We ran harmonic transition-state theory on r2SCAN+rVV10//rev-vdW-DF2 on the dissociation of adsorbed C2H2 into adsorbed CHC and H on the Hf/N-terminated HfN(100) surface (remark: the same calculation in rev-vdW-DF2 missed its lab check on barriers; the program warned about an electronic state) and found that its log10 of the forward rate constant in s⁻¹ (200 °C) is 4.3, its log10 of the forward rate constant in s⁻¹ (300 °C) is 5.8, its log10 of the forward rate constant in s⁻¹ (400 °C) is 6.9 and its log10 of the backward rate constant in s⁻¹ (300 °C, per site at unit coverages) is 3.9.

We ran r2SCAN on r2SCAN+rVV10 geometries on one Ar atom in organosilicate glass (SiCOH) with two methyl groups to three Si (modelled as Si27C18O45H54) (at one cell's lowest site, centred 3.14 Å from the nearest atom of the undisturbed glass, closest contact Ar to H 3.19 Å) (remark: not checked against measurements; the glass is a bond-switching model) and found that its solution energy (from the free gas, negative if bound) is -0.06 eV.

We ran r2SCAN+rVV10 on the reaction O-H* + Ru(tmm)(CO)3 → O-Ru(CO)3(tmm·H)* (Ru(tmm)(CO)3 = tricarbonyl(trimethylenemethane)ruthenium) at a full inhibitor layer of 2,2,6,6-tetramethyl-3,5-heptanedione (enol) (bound by Hthd + OH* → C11H19O2* + H2O; 1.4 per nm²), less one molecule per cell, on OH-terminated amorphous SiO2 (4.1 OH nm⁻²) (1.45 nm² cell) (remark: not checked against measurements; one patch of a glass that a learned potential made; the slab has a lower form) and found that its transition-state energy (relative to the separated reactants) is 0.29 eV, its activation barrier (from the adsorbed state) is 1.11 eV, its shift of the transition-state energy by the inhibitor (inhibited less uninhibited surface, each at its best site) is 0.13 eV and its reaction energy (from the separated reactants to the adsorbed products) is -0.94 eV.

We ran scalar-relativistic MP2 on a pair of neutral O and Re atoms in vacuum (lowest electronic state found, head-on collision, by centre-of-mass energy) (remark: not checked against measurements; lacks spin-orbit coupling, which matters here) and found that its distance of closest approach (at 1 eV) is 1.303 Å, its distance of closest approach (at 3 eV) is 1.270 Å, its distance of closest approach (at 10 eV) is 1.188 Å, its distance of closest approach (at 30 eV) is 1.056 Å and its distance of closest approach (at 100 eV) is 0.862 Å.

When Ce_Ti in anatase titanium dioxide in #141 is calculated with r²SCAN, the Bader charge of the Ce atom (defect charge +3) is 2.42 e, the Bader charge of the Ce atom (defect charge +2) is 2.42 e and the Bader charge of the Ce atom (defect charge 0) is 2.41 e.

We ran RPBE on a single Ir adatom on one layer of pseudomorphic Rh on Ir(111) (remark: not checked against measurements; the added element's arrangement is assumed) and found that its hopping diffusion barrier in the easiest direction is 0.222 eV.

When Hg on Al's site in wurtzite AlN in P63mc (charge -1, atom: N with 3 Al at 1.83 to 1.84 Å and 1 Hg at 2.22 Å, 2.2 Å from the defect) is calculated with HSE06 ΔSCF on r2SCAN geometries (remark: such values missed their lab check), the core-level N 1s binding-energy shift (relative to the perfect crystal) is -1.15 eV.

We ran HSE06 on r2SCAN geometries on In2O3 (Ia-3) with Si on 6.25% of the In sites (1.9×10²¹ cm⁻³) (periodic array of neutral dopants, site beside 6 O, at the undoped r2SCAN lattice, site symmetry -3, no spin-orbit coupling) (remark: not checked against measurements; another form is close in energy, and other methods may prefer it) and found that its shift of the valence band edge on doping (aligned at the host's cores) is 0.012 eV, its spectral weight kept by the valence band edge is 78 %, its share of the valence band edge on Si is 0.1 %, its shift of the conduction band edge on doping (aligned at the host's cores) is -0.282 eV, its spectral weight kept by the conduction band edge is 97 % and its share of the conduction band edge on Si is 2.1 %.

We ran PBEsol (partly with r2SCAN force constants) + T-matrix and Boltzmann transport on As_P in zinc-blende indium phosphide (neutral, 1e20 defects/cm³) (remark: the same calculation in r2SCAN missed its lab check) and found that its mean phonon-defect scattering rate from the mass change alone (0.5 THz) is 0.0090 ns⁻¹, its mean phonon-defect scattering rate from the mass change alone (1 THz) is 0.22 ns⁻¹, its mean phonon-defect scattering rate from the mass change alone (1.5 THz) is 3.4 ns⁻¹, its mean phonon-defect scattering rate from the mass change alone (2 THz) is 4.8 ns⁻¹ and its mean phonon-defect scattering rate from the mass change alone (3 THz) is 0.61 ns⁻¹.

We ran transition-state theory on HSE06-D3(BJ)//r2SCAN+rVV10 on the reaction [C2H2N3]* + Ru(EtCp)2 → EtCp* + [C2H2N3]Ru(EtCp) (Ru(EtCp)2 = bis(ethylcyclopentadienyl)ruthenium) at a full inhibitor layer of 1,2,4-triazole (bound by triazole + NH2* → C2H2N3* + NH3; 3.4 per nm²), less one molecule per cell, on a-Si3N4 with an areal density of 4.3 per nm² for NH2 and 4.3 per nm² for NH (1.16 nm² cell, gas at 10 Pa) (remark: not checked against measurements; from a constrained structure, not a true saddle; its edge-sharing tetrahedra may be unusually reactive; one patch of a glass that a learned potential made; the slab has a lower form; with estimated vibrations) and found that its log10 of the rate constant of the reaction from the adsorbed state in s⁻¹ (250 °C) is -43.3.

We ran r2SCAN ΔSCF on r2SCAN+rVV10 geometries on a Ta atom (in Cl3Ta; bonded to 3 Cl, and to Si and 2 Ni of the surface) of reacted TaCl5 (split into Cl3Ta (on Ni and Si) and 2 × Cl (on Si)) on bare NiSi (010) substrate (Pnma axes, b < a, c) (coverage 0.89 per nm²) (remark: not checked against measurements; the thin slab distorts; the surface is metastable, as it has a lower form; other products may be lower; less sure for a transition metal in a compound) and found that its core-level Ta 4f7/2 binding-energy shift (relative to Ta bonded to 5 Cl in gaseous TaCl5, after adding the adsorbate-free surface's work function) is -4.75 eV, its initial-state part of the Ta 4f7/2 shift (relative to Ta bonded to 5 Cl in gaseous TaCl5, after adding the adsorbate-free surface's work function) is -1.70 eV and its final-state (screening) part of the Ta 4f7/2 shift (relative to Ta bonded to 5 Cl in gaseous TaCl5, after adding the adsorbate-free surface's work function) is -3.05 eV.

We ran HSE06 on r2SCAN geometries on InGaZnO4:La (R3m, 25% substitution on the In site, [La] = 3.1×10²¹ cm⁻³) (crystal with Ga and Zn in separate layers, periodic array of neutral dopants, at the undoped r2SCAN lattice, no spin-orbit coupling) (remark: not checked against measurements) and found that its number of free carriers per dopant in the host's bands is 0.00, its calculated band gap of the undoped host is 2.996 eV and its calculated gap between the doped cell's filled and empty bands (at the sampled k-points) is 3.328 eV.